r2SCAN+rVV10 gives C6H7NO3 in P21/m a m_e* of 2.72 mₑ.